Simulation summary

Formula  Symmetry  System  Theory  Remark  Result  experiment
Ga2CdSe2Te2  C2  -  PET-MAD-S 1.6 (machine-learned potential)  -  E_f -0.61 eV atom⁻¹  -
SrBa2S3  P-3m1  -  optB88-vdW  -  atomic volume 30.8 Å3/atom  -
fluorite-type Al2Pt  -  [001] axis strained uniaxially by -2.4%  r²SCAN  -  lowest q = 0 optical phonon frequency ν_opt (minus sign if imaginary) 239.4 1/cm  -
fluorite-type SrCl2  Fm-3m  -1.6% uniaxial strain along [110]  DFT-LDA  -  computed minimum direct band gap 5.145 eV  unstrained SrCl2 (Fm-3m): band gap = 7.5 eV
rock-salt NaCl  Fm-3m  +2.4% biaxial strain in the (110) plane  GGA-PBEsol  -  lowest q = 0 optical phonon frequency ν_opt (minus sign if imaginary) 134.2 1/cm; average electronic part of the relative permittivity 2.541; directionally averaged long-wavelength refractive index 1.594  unstrained NaCl (NaCl structure, Fm-3m): electronic permittivity = 2.25 (square of refractive index); unstrained NaCl (halite, cubic, Fm-3m): refractive index = 1.544 (at 589 nm)
TaZr4HfN6  P3m1  -  GGA-PBEsol  -  electron-phonon resistivity at 300 K 29.0 micro-ohm cm  -
ordered Hg0.25Zn0.75Te  P3m1  -  GGA-PBEsol  -  E_f -0.31 eV atom⁻¹  -
GeS2  I-42d  -  GGA-PBEsol  -  computed band gap 2.31 eV  GeS2 (amorphous, glass): optical gap = 3.2 eV (approximate)
Al3NP2  P-4m2  [001] axis strained uniaxially by +1.5%  r²SCANh  -  computed minimum direct band gap 1.161 eV; strain energy Es 1.007 meV atom⁻¹; σ_uniaxial (tensile > 0) 1.431 GPa  -
base-centered orthorhombic (BCO) TiNi  -  -  DFT-LDA  -  density of states within about 0.2 eV of the Fermi energy 0.713 states/eV per atom; mean Fermi velocity ⟨vF⟩ 2.092 10⁵ m/s  -
L11 PdAg  R-3m  -  EAM (force field)  -  atomic volume 15.7 Å3/atom  -
Ga2AlMo3Sb3  Fmm2  under biaxial strain of -0.8% in the (100) plane  HSE  -  computed band gap 0.00 eV  -
Bi2Mg6N  Fm-3m  -  r²SCAN+SOC  -  atomic volume 20.4 Å3/atom  -
Al4InZn3La2  Amm2  -  GGA-PBEsol  -  theoretical density 5.710 g/cm^3; ⟨dNN⟩ 2.670 Å; lattice parameter a 6.106 Å; lattice constant b 6.101 Å; cell parameter along the c axis 10.88 Å; average of the 5 shortest interatomic distances from the Zn site 2.552 Å  -
SrMgAl4  P6/mmm  -1% uniaxial strain along [11-20]  rVV10  doubtful: the k-mesh, or the interpolation on it, may be too coarse  strain energy Es -0.028 meV atom⁻¹; σ_uniaxial (tensile > 0) 0.107 GPa  -
CuAuTiMg  F-43m  -  GGA-PBEsol  -  Debye temperature ΘD from the average sound velocity 310.3 K  -